KNa2VO4 in Pmn21 was studied in r2SCAN meta-GGA, where its density equals 2.68 g/cm^3, its energy relative to competing phases equals 6 meV/atom and its atomization energy per atom equals 4.74 eV/atom.